Calculated properties

When Al5 P3 Sb2 (R3m, No. 160) ((10-10) in-plane biaxial strain of -3%) is calculated with DFT-HSE06, the volume is 22.8 A^3/atom.